Calculated properties

compound	symmetry	case	functional	remark	result	experiment
MnIr3	P63/mmc	-	PBEsol	not the ground state	cell volume per atom 13.4 Å³ per atom	-
SnPbBiSbO$_4$Cl$_2$	Cm	superlattice with a 2 + 2 repeat	PBE0@PBE	-	calculated VBM–CBM gap 3.24 eV	-
NbVTe$_4$	P$\bar{3}$m1	superlattice with a 3 + 3 repeat	r²SCAN+D3(BJ)	-	net spin moment 0.23 μ_B/atom	-
SiP	-	sheet, two layers, parallel, P over P	rVV10	-	valence band maximum below the vacuum level 5.77 eV	-
MnRhCoGa	F$\bar{4}$3m	-	LDA	-	heat of formation -0.28 eV/atom	-
VSnO$_4$	P$\bar{4}$2$_1$m	superlattice with a 2 + 2 repeat	r2SCAN	-	largest local spin magnetic moment μ$_{spin}$ 0.889 μB	-
wurtzite ZnO	P63mc	-	optB86b-vdW	-	single-crystal elastic constant C44 35.03 GPa; ν (Hill average) 0.370; polycrystalline longitudinal sound velocity 5.848 km s⁻¹; transverse wave speed c$_T$ in a polycrystalline solid 2.656 km s⁻¹; Debye temperature derived from elastic moduli 388.4 K	C44 44 GPa (wurtzite, 298 K), Poisson's ratio 0.353 (wurtzite, single crystal, average computed from measured stiffnesses), longitudinal speed of sound 6.33 km/s, transverse speed of sound 2.95 km/s (zincite), Debye temperature 415 K
TaNbCrMoC2	P3m1	1 + 1 superlattice	r2SCAN	-	cell volume per atom 12.6 Å³ per atom	-
HfNiAuAl	P-3m1	-	r2SCAN	-	cell volume per atom 16.2 Å³ per atom	-
HfTiAg$_2$	P4mm	superlattice with a 1 + 1 repeat	LDA	doubtful: it includes the strain energy of another functional's geometry	heat of formation -0.06 eV/atom	-
Ga$_2$VPO$_8$	P$\bar{4}$	superlattice with a 1 + 1 repeat	PBEsol	-	heat of formation -2.19 eV/atom	-
BaSiGe	P2/c	superlattice with a 2 + 2 repeat	r2SCAN	-	density of states within about 0.4 eV of the Fermi energy 0.209 states/eV per atom	-